DFT results

[HSEsol] fluorite-type PtIn2: density of states N(E) averaged over approximately EF ± 0.4 eV = 0.361 states/eV per atom
[r²SCAN] Co1 Ge4 Mo1 in Pmc2_1: density of states N(E) averaged over approximately EF ± 0.4 eV = 0.382 states/eV per atom
[vdW-DF2] 2H-niobium(IV) sulfide, Re substitutional on Nb (Re(Nb)), 12.5% Re (remark: doubtful: the cells may differ in a second way, such as a distortion that only some of them made, so their differences needn't come from the stated change): density of states N(E) averaged over approximately EF ± 0.4 eV = 0.566 states/eV per atom
[r²SCAN+SOC] Ga1 Mg1 Sc1 in P31m, Sn substitutional on Ga (Sn(Ga)) (next to 6 Mg and 3 Sc), 1 in 9: density of states N(E) averaged over approximately EF ± 0.4 eV = 0.507 states/eV per atom
[HSE] ScAgZn2 in Fm-3m, neutral Sc-on-Ag antisite, 32-atom cell: density of states N(E) averaged over approximately EF ± 0.4 eV = 0.331 states/eV per atom
[GGA-PBEsol] Pt3 Sc2 Sn1 in P-3m1, Al substitutional on Sn (Al(Sn)), 1 in 6: density of states N(E) averaged over approximately EF ± 0.4 eV = 0.481 states/eV per atom
[r²SCAN] Fe6 Mn1 Ni1 Pt2 in P4mm, Cr substitutional on Fe (Cr(Fe)) (next to 8 Fe and 4 Ni), 8.33% Cr (remark: doubtful): density of states N(E) averaged over approximately EF ± 0.4 eV = 0.766 states/eV per atom, DOS spin polarization near EF = -26.98 %, cell spin magnetic moment = 35.25 μB, max. atomic spin moment ms = 3.079 μB
[r²SCAN+rVV10] Fe2 Pd5 Pt5 in C2/m: density of states N(E) averaged over approximately EF ± 0.4 eV = 0.786 states/eV per atom, DOS spin polarization near EF = -17.01 %, max. atomic spin moment ms = 3.558 μB